Calculated properties

[v2-sregTM] CuPdSr2As2 [P-6m2], neutral palladium-on-copper antisite, 24-site supercell (remark: doubtful): density of states within about 0.4 eV of the Fermi level = 0.395 states/eV per atom